Zr6Al2P (P-62m) by r2SCAN meta-GGA => plasma frequency 2.91 eV, rms Fermi velocity 2.91 ×10⁵ m/s, resistivity times mean free path 18.3 ×10⁻¹⁶ Ω m², lowest plasma frequency 2.02 eV, highest plasma frequency 4.14 eV, resistivity times mean free path along best axis 9.83 ×10⁻¹⁶ Ω m²
rhombohedral Eu2AsI (R-3m) by r2SCAN+rVV10 => plasma frequency 0.81 eV, rms Fermi velocity 1.67 ×10⁵ m/s, resistivity times mean free path 162 ×10⁻¹⁶ Ω m², lowest plasma frequency 0.68 eV, highest plasma frequency 0.87 eV, resistivity times mean free path along best axis 142 ×10⁻¹⁶ Ω m²
monoclinic AgBiSn2Te4 (P2/m) by r2SCAN+rVV10 => plasma frequency 1.94 eV, rms Fermi velocity 5.71 ×10⁵ m/s, resistivity times mean free path 80.4 ×10⁻¹⁶ Ω m², lowest plasma frequency 1.39 eV, highest plasma frequency 2.30 eV, resistivity times mean free path along best axis 62.8 ×10⁻¹⁶ Ω m²
triclinic C16H8Br4I3S12 (P-1) by r2SCAN+rVV10 => plasma frequency 0.73 eV, rms Fermi velocity 1.68 ×10⁵ m/s, resistivity times mean free path 162 ×10⁻¹⁶ Ω m², lowest plasma frequency 0.06 eV, highest plasma frequency 1.19 eV, resistivity times mean free path along best axis 63.5 ×10⁻¹⁶ Ω m²
Mg3Ni4As4 (Immm) by r2SCAN meta-GGA => plasma frequency 3.56 eV, rms Fermi velocity 4.13 ×10⁵ m/s, resistivity times mean free path 16.8 ×10⁻¹⁶ Ω m², lowest plasma frequency 2.56 eV, highest plasma frequency 4.19 eV, resistivity times mean free path along best axis 12.3 ×10⁻¹⁶ Ω m²
La2CoRhSi4 (Amm2) by r2SCAN meta-GGA => plasma frequency 2.80 eV, rms Fermi velocity 3.32 ×10⁵ m/s, resistivity times mean free path 23.7 ×10⁻¹⁶ Ω m², lowest plasma frequency 2.40 eV, highest plasma frequency 3.03 eV, resistivity times mean free path along best axis 21.6 ×10⁻¹⁶ Ω m²
hexagonal Mo4InGaC2 (P-6m2) by r2SCAN meta-GGA => plasma frequency 4.70 eV, rms Fermi velocity 4.47 ×10⁵ m/s, resistivity times mean free path 10.6 ×10⁻¹⁶ Ω m², lowest plasma frequency 1.79 eV, highest plasma frequency 5.61 eV, resistivity times mean free path along best axis 7.52 ×10⁻¹⁶ Ω m²
hexagonal RhPd2Pt (P63/mmc) by r2SCAN meta-GGA => plasma frequency 6.08 eV, rms Fermi velocity 4.10 ×10⁵ m/s, resistivity times mean free path 6.86 ×10⁻¹⁶ Ω m², lowest plasma frequency 3.77 eV, highest plasma frequency 6.96 eV, resistivity times mean free path along best axis 5.27 ×10⁻¹⁶ Ω m²
Ca2ZnSn (Amm2) by r2SCAN meta-GGA => plasma frequency 2.91 eV, rms Fermi velocity 4.39 ×10⁵ m/s, resistivity times mean free path 27.0 ×10⁻¹⁶ Ω m², lowest plasma frequency 2.60 eV, highest plasma frequency 3.09 eV, resistivity times mean free path along best axis 23.2 ×10⁻¹⁶ Ω m²
tetragonal BaPt2Bi2 (I4/mmm) by r2SCAN+rVV10 => plasma frequency 4.67 eV, rms Fermi velocity 6.94 ×10⁵ m/s, resistivity times mean free path 16.9 ×10⁻¹⁶ Ω m², lowest plasma frequency 3.17 eV, highest plasma frequency 5.26 eV, resistivity times mean free path along best axis 13.5 ×10⁻¹⁶ Ω m²
In7Sn4Bi (C2/m) by r2SCAN meta-GGA => plasma frequency 6.83 eV, rms Fermi velocity 10.1 ×10⁵ m/s, resistivity times mean free path 11.4 ×10⁻¹⁶ Ω m², lowest plasma frequency 6.06 eV, highest plasma frequency 7.89 eV, resistivity times mean free path along best axis 8.61 ×10⁻¹⁶ Ω m²
Ni2FeTe6 (C2/m) by r2SCAN+rVV10 => plasma frequency 3.03 eV, rms Fermi velocity 4.35 ×10⁵ m/s, resistivity times mean free path 25.5 ×10⁻¹⁶ Ω m², lowest plasma frequency 2.32 eV, highest plasma frequency 3.52 eV, resistivity times mean free path along best axis 19.6 ×10⁻¹⁶ Ω m²
Sr2Rh3Cu (R-3m) by r2SCAN meta-GGA => plasma frequency 3.24 eV, rms Fermi velocity 3.56 ×10⁵ m/s, resistivity times mean free path 20.0 ×10⁻¹⁶ Ω m², lowest plasma frequency 1.02 eV, highest plasma frequency 3.91 eV, resistivity times mean free path along best axis 13.9 ×10⁻¹⁶ Ω m²
tetragonal Ti2CoPdCu2Al2 (P-4m2) by r2SCAN meta-GGA => plasma frequency 2.18 eV, rms Fermi velocity 2.37 ×10⁵ m/s, resistivity times mean free path 28.3 ×10⁻¹⁶ Ω m², lowest plasma frequency 2.10 eV, highest plasma frequency 2.34 eV, resistivity times mean free path along best axis 25.1 ×10⁻¹⁶ Ω m²
monoclinic Ni6CuZn2 (C2/m) by r2SCAN meta-GGA => plasma frequency 4.47 eV, rms Fermi velocity 3.47 ×10⁵ m/s, resistivity times mean free path 11.3 ×10⁻¹⁶ Ω m², lowest plasma frequency 4.09 eV, highest plasma frequency 4.92 eV, resistivity times mean free path along best axis 9.69 ×10⁻¹⁶ Ω m²
orthorhombic Sc7GeS5 (Cmcm) by r2SCAN meta-GGA => plasma frequency 2.40 eV, rms Fermi velocity 2.64 ×10⁵ m/s, resistivity times mean free path 24.6 ×10⁻¹⁶ Ω m², lowest plasma frequency 1.91 eV, highest plasma frequency 2.66 eV, resistivity times mean free path along best axis 20.5 ×10⁻¹⁶ Ω m²
orthorhombic CuCrTaS4 (Imma) by r2SCAN meta-GGA => plasma frequency 2.25 eV, rms Fermi velocity 3.31 ×10⁵ m/s, resistivity times mean free path 34.6 ×10⁻¹⁶ Ω m², lowest plasma frequency 1.78 eV, highest plasma frequency 2.91 eV, resistivity times mean free path along best axis 23.2 ×10⁻¹⁶ Ω m²
cubic Te (Pm-3m) by r2SCAN+rVV10 => plasma frequency 10.80 eV, rms Fermi velocity 16.1 ×10⁵ m/s, resistivity times mean free path 6.86 ×10⁻¹⁶ Ω m²
Mg3Zn9Al2 (Immm) by r2SCAN meta-GGA => plasma frequency 6.57 eV, rms Fermi velocity 9.79 ×10⁵ m/s, resistivity times mean free path 11.7 ×10⁻¹⁶ Ω m², lowest plasma frequency 6.26 eV, highest plasma frequency 7.14 eV, resistivity times mean free path along best axis 10.4 ×10⁻¹⁶ Ω m²
NiRhIr4 (P4/mmm) by r2SCAN meta-GGA => plasma frequency 7.81 eV, rms Fermi velocity 5.81 ×10⁵ m/s, resistivity times mean free path 4.94 ×10⁻¹⁶ Ω m², lowest plasma frequency 6.94 eV, highest plasma frequency 8.21 eV, resistivity times mean free path along best axis 4.47 ×10⁻¹⁶ Ω m²
orthorhombic Sc3RhGaAl2Si2 (Amm2) by r2SCAN meta-GGA => plasma frequency 2.81 eV, rms Fermi velocity 4.12 ×10⁵ m/s, resistivity times mean free path 27.2 ×10⁻¹⁶ Ω m², lowest plasma frequency 2.77 eV, highest plasma frequency 2.84 eV, resistivity times mean free path along best axis 23.2 ×10⁻¹⁶ Ω m²
cubic Ca2CrH6 (Fm-3m) by r2SCAN meta-GGA => plasma frequency 1.19 eV, rms Fermi velocity 1.51 ×10⁵ m/s, resistivity times mean free path 66.6 ×10⁻¹⁶ Ω m², spin polarisation of current -100 %
hexagonal ScPtP (P-6m2) by r2SCAN meta-GGA => plasma frequency 4.43 eV, rms Fermi velocity 5.85 ×10⁵ m/s, resistivity times mean free path 15.7 ×10⁻¹⁶ Ω m², lowest plasma frequency 4.26 eV, highest plasma frequency 4.75 eV, resistivity times mean free path along best axis 12.7 ×10⁻¹⁶ Ω m²
tetragonal RuAgSn4 (I4/mcm) by r2SCAN meta-GGA => plasma frequency 3.58 eV, rms Fermi velocity 5.13 ×10⁵ m/s, resistivity times mean free path 21.2 ×10⁻¹⁶ Ω m², lowest plasma frequency 3.44 eV, highest plasma frequency 3.84 eV, resistivity times mean free path along best axis 18.6 ×10⁻¹⁶ Ω m²
hexagonal MgRu6P4 (P-6m2) by r2SCAN meta-GGA => plasma frequency 3.32 eV, rms Fermi velocity 3.86 ×10⁵ m/s, resistivity times mean free path 17.8 ×10⁻¹⁶ Ω m², lowest plasma frequency 2.75 eV, highest plasma frequency 4.23 eV, resistivity times mean free path along best axis 10.7 ×10⁻¹⁶ Ω m²
monoclinic Ni2CoGa (C2/m) by r2SCAN meta-GGA => plasma frequency 5.02 eV, rms Fermi velocity 4.21 ×10⁵ m/s, resistivity times mean free path 10.8 ×10⁻¹⁶ Ω m², lowest plasma frequency 4.59 eV, highest plasma frequency 5.75 eV, resistivity times mean free path along best axis 8.92 ×10⁻¹⁶ Ω m²
orthorhombic Cr8P5 (Amm2) by r2SCAN meta-GGA => plasma frequency 1.66 eV, rms Fermi velocity 1.89 ×10⁵ m/s, resistivity times mean free path 37.7 ×10⁻¹⁶ Ω m², lowest plasma frequency 0.84 eV, highest plasma frequency 2.32 eV, resistivity times mean free path along best axis 21.7 ×10⁻¹⁶ Ω m²
tetragonal CaFeCoAs2 (I-4m2) by r2SCAN meta-GGA => plasma frequency 2.46 eV, rms Fermi velocity 2.89 ×10⁵ m/s, resistivity times mean free path 26.0 ×10⁻¹⁶ Ω m², lowest plasma frequency 2.31 eV, highest plasma frequency 2.75 eV, resistivity times mean free path along best axis 23.7 ×10⁻¹⁶ Ω m²
monoclinic Y6Sn2TeSe3 (C2/m) by r2SCAN+rVV10 => plasma frequency 3.41 eV, rms Fermi velocity 6.22 ×10⁵ m/s, resistivity times mean free path 27.2 ×10⁻¹⁶ Ω m², lowest plasma frequency 3.09 eV, highest plasma frequency 3.58 eV, resistivity times mean free path along best axis 24.2 ×10⁻¹⁶ Ω m²
orthorhombic YSc4Se6 (Cmcm) by r2SCAN meta-GGA => plasma frequency 2.88 eV, rms Fermi velocity 4.28 ×10⁵ m/s, resistivity times mean free path 26.8 ×10⁻¹⁶ Ω m², lowest plasma frequency 0.96 eV, highest plasma frequency 3.48 eV, resistivity times mean free path along best axis 18.6 ×10⁻¹⁶ Ω m²
ZrPdZn (P-62m) by r2SCAN meta-GGA => plasma frequency 3.39 eV, rms Fermi velocity 3.60 ×10⁵ m/s, resistivity times mean free path 16.4 ×10⁻¹⁶ Ω m², lowest plasma frequency 2.68 eV, highest plasma frequency 4.49 eV, resistivity times mean free path along best axis 10.2 ×10⁻¹⁶ Ω m²
tetragonal V4Ga2N (I41/amd) by r2SCAN meta-GGA => plasma frequency 1.99 eV, rms Fermi velocity 2.09 ×10⁵ m/s, resistivity times mean free path 28.3 ×10⁻¹⁶ Ω m², lowest plasma frequency 1.49 eV, highest plasma frequency 2.20 eV, resistivity times mean free path along best axis 23.4 ×10⁻¹⁶ Ω m²